Calculated properties

- zincblende Al$_{0.83}$Sc$_{0.17}$N with 33.3% Ga cation substitution, stress-free, Al$_{24}$Ga$_{16}$Sc$_8$N$_{48}$ SQS supercell, one configuration: r2SCAN+rVV10 a-axis lattice constant 4.489 Å
- B$_2$H$_6$ adsorption on Ge(100)-2×1 with a single Cl on each atom of every dimer, molecular adsorption, coverage 0.78 nm⁻²: rev-vdW-DF2//r2SCAN+rVV10 (remark: not checked against measurements) adsorption energy, negative when adsorption is favourable -0.17 eV
- HfO$_2$ [No. 29], Au in an interstitial position, at the chemical-potential limit giving the lowest formation energy, Δμ(Au) = 0 eV (elemental reference): r2SCAN with HSE06 band edges (remark: a lower state may be missing; an unsure finite-size correction; not checked against measurements) formation energy at the VBM for charge state +4 0.79 eV
- SiO$_2$ glass, one HF molecule, TS geometry at one supercell's bottleneck, ringed by 10 Si and 10 O atoms and centred 2.52 Å from the nearest atom of the empty host, with a closest H–O contact of 2.42 Å: r2SCAN+rVV10 (remark: a learned potential made the glass; a lower path may be missing) overall charge on the molecule by Bader partitioning -0.01 e, molecular bond distance d$_{mol}$ 0.934 Å, maximum host-atom displacement 0.41 Å, glass deformation energy E$_{def}$ 0.07 eV
- non-crystalline InGaZnO$_4$ formed by cooling at 270 kelvin per picosecond, In atom (with a share of the trapped electrons; neighbours O at 2.10, 2.19 and 2.23 Å; nearest metal Zn at 2.65 Å; 2.6 Å from the defect) at interstitial H (charge -1; as a hydroxyl; nearest metals Ga at 2.4 Å, In at 2.6 Å, In at 2.6 Å, Zn at 3.0 Å and Ga at 3.2 Å): r²SCAN (remark: a learned potential made the glass; it may ionize in a larger cell; metals trap two of the electrons, and in HSE06 such forms are almost never as stable as charge +1; includes a lasting rearrangement of the glass) excess s-electron population in the atomic sphere over that of the same atom in the absence of the defect 0.22
- Cu [No. 225], pair of substitutional fluorine (replacing copper) and interstitial hydrogen atoms, 108-atom host supercell: RPBE on rescaled r2SCAN geometries (remark: not checked against measurements) binding energy E$_b$ in the most energetically favorable arrangement identified (positive values indicate attraction) 0.236 eV
- one platinum atom on an unsupported 1H-MoS$_2$ monolayer with two neighbouring sulfur vacancies on the upper side, landing site for approach from below: r2SCAN+rVV10 (remark: this method missed its lab check) vertical displacement from the sheet midplane, upward positive -2.71 Å
- C at a subsurface interstitial site of Rh(111), C areal density 1.8 nm⁻², energetically preferred site between 2.15 and 4.3 Å deep: rev-vdW-DF2 maximum displacement of the host atoms 0.14 Å, elastic energy of the host crystal 0.59 eV
- w-GaN:Sc with Sc at 41.7% of cation sites, (0001) thin film under +2% biaxial strain, one quasirandom Ga$_{28}$Sc$_{20}$N$_{48}$ supercell, monodomain state: LDA (remark: not checked against measurements) C11 267 GPa, C12 142 GPa, C13 128 GPa, C33 146 GPa, C44 87 GPa
- P21/c HfO$_2$ with 3.12% of the cations replaced by Mg, charge-balanced by O vacancies at 1.56% site concentration, coherent with the (001) plane of the polar phase at -2% biaxial strain, in its own most stable orientation, one SQS supercell (Hf$_{31}$MgO$_{63}$): r2SCAN+rVV10 (remark: not checked against measurements) smallest pseudocubic lattice constant 4.915 Å, intermediate pseudocubic lattice parameter 5.118 Å, length of the longest pseudocubic cell edge 5.333 Å
- diamond cubic Si [Fd-3m], B migration by the vacancy mechanism, path: the lowest for long-range travel, on Si's site, paired with a vacancy of Si, charge -1: HSE06 migration energy barrier 2.21 eV
- clean molybdenum (110) surface, reaction SiMe2(NMe2)2 → C6H17N2Si* + H* (by C-H scission; SiMe2(NMe2)2 = bis(dimethylamino)dimethylsilane), surface cell area 1.12 nm², p = 10 Pa: transition-state theory on r2SCAN+rVV10 (remark: this method missed its lab check on sticking probabilities; assumes that the H is carried off; crowded by its periodic images; with estimated vibrations) log₁₀ of the net reaction rate per surface site (s⁻¹) at 150 °C, side reactions ignored 4.3, log₁₀ of the net reaction rate per surface site (s⁻¹) at 250 °C, side reactions ignored 4.3, log₁₀ of the net reaction rate per surface site (s⁻¹) at 350 °C, side reactions ignored 4.2, log₁₀ of the net reaction rate per surface site (s⁻¹) at 450 °C, side reactions ignored 4.2